Compound  Symmetry  Functional  Mean distance from Ba to its 10 nearest neighbours [Å]
BaLiBiTe3  #11  HSE06  3.696